Ba2TlPCl2 [#187], -2.25% [1-100] uniaxial strain, lateral dimensions fixed by GGA-PBEsol => calculated lowest direct bandgap 0.599 eV
Ir6LiAl5 [Cmmm], +1.5% uniaxial strain along [001] by MS-PBEl => average DOS within approximately ±0.4 eV of the Fermi level 0.205 states/eV per atom
Cu6AuSn [#187] by GAM => average DOS within approximately ±0.2 eV of the Fermi level 0.318 states/eV per atom
Cs2PdO2 [Immm] by revTPSS => calculated lowest direct bandgap 1.079 eV
CuNiAl12 [#148] by GGA-PBEsol => V/N 15.1 Å³ per atom
Mn6NiBi2 [#189], -3% biaxial strain parallel to (10-10) by rev-vdW-DF2 => average DOS within approximately ±0.2 eV of the Fermi level 0.585 states/eV per atom, largest local spin magnetic moment μ_spin 3.606 μB
C5H9NO6S [#2], uniaxial [001] strain of +3% by HSE06+D3 => calculated lowest direct bandgap 4.723 eV, E_strain 0.312 meV/atom, σ (uniaxial, tension positive) 0.769 GPa
K4HgP2 [R-3m], +0.5% biaxial strain in the (11-20) plane by CHGNet 0.3.0 (machine-learned potential) => E_strain 0.128 meV/atom, average in-plane stress (σxx + σyy)/2 (tensile > 0) 0.114 GPa